Task: estimate the r²SCAN result for AuInSn(0 0 1) surface (space group C2/m) (17.4 Å thin film).
Answer: DOS near EF (about ±0.2 eV) 0.390 states/eV per atom

Task: estimate the r²SCAN result for HgPb4Pt(1 0 0) surface (space group I422) (15.1 Å thin film).
Answer: DOS near EF (about ±0.2 eV) 0.508 states/eV per atom

Q: What does optB88-vdW give for ordered Hf0.5Ti0.5Si2(0 1 0) surface (space group Amm2) (7.2 Å thin film)?
A: The DOS near EF (about ±0.2 eV) is 0.698 states/eV per atom.

Q: What does r²SCAN give for GaIn2SeTe2(11-20) surface (space group P3m1) (4.2 Å thin film)?
A: The DOS near EF (about ±0.2 eV) is 0.242 states/eV per atom.

Q: What does PBEsol give for ordered Zr0.25Ti0.75N(0 1 0) surface (space group C2/m) (6.1 Å thin film)?
A: The DOS near EF (about ±0.2 eV) is 0.486 states/eV per atom.

Task: estimate the PBEsol result for the (110) surface of Hf4TiN5 (space group I4/mmm) (8.9 Å film).
Answer: DOS near EF (about ±0.2 eV) 0.442 states/eV per atom

Q: What does PBEsol give for LiIr3 (space group Imm2)?
A: The DOS near EF (about ±0.2 eV) is 0.713 states/eV per atom and the Fermi velocity averaged over the Fermi surface is 4.342 10⁵ m/s.

Task: estimate the LDA result for Ag(0 0 1) surface (space group Fm-3m) (10.1 Å thin film).
Answer: DOS near EF (about ±0.2 eV) 0.260 states/eV per atom

Task: estimate the rev-vdW-DF2 result for ZrMoSe2Te2 (space group Cm).
Answer: DOS near EF (about ±0.2 eV) 0.540 states/eV per atom

Task: estimate the LDA result for NiPdSi2(1 1 0) surface (space group Pmm2) (6.8 Å thin film).
Answer: DOS near EF (about ±0.2 eV) 0.329 states/eV per atom

Q: What does RPBE+D3 give for the (001) surface of CuAl4 (space group Immm) (14.0 Å film)?
A: The DOS near EF (about ±0.2 eV) is 0.425 states/eV per atom.

Task: estimate the optB88-vdW result for an ultrathin sheet of Se4SnZr (space group P2/m) (2 monolayers).
Answer: DOS near EF (about ±0.2 eV) 0.227 states/eV per atom